| Compound | System | Functional | Remark | Result |
|---|---|---|---|---|
| dissociation of adsorbed MoOCl₄ into adsorbed MoOCl₃ and Cl on CH₃-precovered Mo(321) (7.2 CH₃ per nm²) | in-plane cell area 1.11 nm² | harmonic transition-state theory on rev-vdW-DF2 | this method missed its lab check on clean surfaces' barriers; the layer rearranges into a higher form than its reference, and a lower one may exist; the saddle has no imaginary mode on a rigid slab; the search may have missed a lower arrangement of the layer; may be too fast, as any rise to the separated fragments isn't counted | log10 of the forward rate constant in s⁻¹ at 200 °C 9.8; log10 of the forward rate constant in s⁻¹ at 300 °C 10.4; log10 of the forward rate constant in s⁻¹ at 400 °C 10.8 |
| dissociation of adsorbed SiH₃OC(CH₃)(CHC(CH₃)(O)) into acac* and SiH₃* on Ir(100) | acac: acetylacetonate | harmonic transition-state theory on RPBE//rev-vdW-DF2 | a lower, chelated state may have been missed; the path may rise further; it probably has a faster way to split; only an estimate, as no saddle converged; a reactant or product has no intact minimum; further bonds break past the saddle | log10 of the forward rate constant in s⁻¹ at 200 °C 9.9; log10 of the forward rate constant in s⁻¹ at 300 °C 10.3; log10 of the forward rate constant in s⁻¹ at 400 °C 10.6 |
| the reaction CH2C(CH)CH2* → CH2C(CH)CH* + H* on Al/Ru-terminated RuAl(110) | - | harmonic transition-state theory on rev-vdW-DF2 | this method missed its lab check on barriers | log10 of the forward rate constant in s⁻¹ at 200 °C 8.0; log10 of the forward rate constant in s⁻¹ at 300 °C 8.9; log10 of the forward rate constant in s⁻¹ at 400 °C 9.5; log10(k_rev/s⁻¹) at 300 °C, per site at unit coverages 8.4 |
| bond scission of adsorbed CHCHCH that gives CHCHC* and H* on rhodium (100) | - | harmonic transition-state theory on rev-vdW-DF2 | this method missed its lab check on barriers | log10 of the forward rate constant in s⁻¹ at 200 °C 5.2; log10 of the forward rate constant in s⁻¹ at 300 °C 6.6; log10 of the forward rate constant in s⁻¹ at 400 °C 7.6; log10(k_rev/s⁻¹) at 300 °C, per site at unit coverages 7.4 |
| reaction Ru(C6H6)(chd)* → Ru(C6H6)* + chd* on Ru(0001) precovered with 3.8 NH per nm² | 1.59 nm² cell, chd: 1,3-cyclohexadiene | harmonic transition-state theory on optB88-vdW//rev-vdW-DF2 | the same calculation in rev-vdW-DF2 missed its lab check on clean surfaces' barriers; only an estimate, as no saddle converged; may be too fast, as any rise to the separated fragments isn't counted | log10 of the forward rate constant in s⁻¹ at 200 °C -30.7; log10 of the forward rate constant in s⁻¹ at 300 °C -23.2; log10 of the forward rate constant in s⁻¹ at 400 °C -18.0; log10 of the unblocked reaction probability per gas-surface encounter at 300 °C (no blocking by the layer) -31.5 |